When CoReTi4 [Cmmm] is calculated with DFT-HSE06, the atomic volume is 14.9 Å3/atom.
When BiMgNaI6 [P312] is calculated with DFT-PBEsol, the atomic volume is 38.6 Å3/atom.
We ran PET-MAD-S 1.6 (machine-learned potential) on Hg4Mg3Se2Te5 [R3m] and found that its atomic volume is 32.7 Å3/atom.
When Al2Cu3Ti5 [P3m1] is calculated with EAM (force field), the atomic volume is 16.1 Å3/atom.
When Ga5FeTa [P4/mmm] is calculated with PET-OMat-S (machine-learned potential), the atomic volume is 15.7 Å3/atom.
When Sc2CrNi9 [P4/mmm] is calculated with BEEF-vdW, the atomic volume is 12.3 Å3/atom.
When Cd3SbI3 [Pm] is calculated with optB88-vdW, the atomic volume is 40.4 Å3/atom.
When NbFeBa2O6 [Fm-3m] is calculated with DFT-r2SCAN, the atomic volume is 13.4 Å3/atom.
When SnAl2CaO6 [P-3m1] is calculated with MACE-MPA-0+D3(BJ) (machine-learned potential), the atomic volume is 11.5 Å3/atom.
When Ni8Pt2Fe [C2/m] is calculated with DFT-r2SCAN, the atomic volume is 11.6 Å3/atom.
We ran SevenNet-l3i5 (machine-learned potential) on TaZrBa2O6 [Fm-3m] and found that its atomic volume is 14.8 Å3/atom.
We ran AM05 on BiAl3Te2 [I4/mmm] and found that its atomic volume is 24.6 Å3/atom.